Computed values

r2SCAN meta-GGA gives Y2CuZnAs2O2 (P-4m2) a C11 of 173 GPa, a C12 of 65.7 GPa, a C13 of 51.1 GPa, a C33 of 112 GPa, a C44 of 30.5 GPa and a C66 of 54.6 GPa.
r2SCAN meta-GGA predicts that Zr2FeIr9 (P4/mmm) has a C11 of 434 GPa, a C12 of 221 GPa, a C13 of 225 GPa, a C33 of 443 GPa, a C44 of 203 GPa and a C66 of 210 GPa.
r2SCAN meta-GGA gives Ca2Pd2Au3 (C2/m) a C46 of 0.7 GPa.
r2SCAN meta-GGA gives SrPt(PO4)2 (C2/m) a C44 of 53.8 GPa, a C55 of 44.3 GPa, a C66 of 40.6 GPa, a C15 of -13.2 GPa, a C25 of -21.1 GPa and a C35 of -20.3 GPa.